RhPt3 in #221, +1.2% isotropic strain within the (001) plane by PET-OMat-S (machine-learned potential) => E(ε) − E(0) 2.795 meV per atom, half-trace of the in-plane stress tensor (compression negative) 2.361 GPa
SrPdBr6 in R-3, -1% uniaxial strain along [1-100] by LDA => E(ε) − E(0) 0.195 meV per atom, axial stress under uniaxial loading (tensile positive) -0.221 GPa
KNdO2 in #166, +1% isotropic strain within the (10-10) plane by MACE-MPA-0 (machine-learned potential) => E(ε) − E(0) 1.641 meV per atom, half-trace of the in-plane stress tensor (compression negative) 1.408 GPa
Sc2TiO5 in Cmcm, +1.6% biaxial strain in the (001) plane by PBEsol => E(ε) − E(0) 6.399 meV per atom, half-trace of the in-plane stress tensor (compression negative) 5.336 GPa
K3NiO2 in P42/mnm, -3% biaxial strain in the (110) plane, other dimensions held by PET-OMat-S (machine-learned potential) => E(ε) − E(0) 9.631 meV per atom, half-trace of the in-plane stress tensor (compression negative) -2.533 GPa
In3Ga4AlAs8 in Pm, +1% biaxial strain in the (010) plane by PBEsol => E(ε) − E(0) 1.864 meV per atom, half-trace of the in-plane stress tensor (compression negative) 1.262 GPa
ordered SnS0.2Te0.8 in #166, +2% biaxial strain in (10-10), no Poisson relaxation by r2SCAN => E(ε) − E(0) 7.771 meV per atom, half-trace of the in-plane stress tensor (compression negative) 1.974 GPa
Mn5CoNi in #160, +2% biaxial strain in (0001), no Poisson relaxation by MEAM (force field) => E(ε) − E(0) 10.14 meV per atom, half-trace of the in-plane stress tensor (compression negative) 6.334 GPa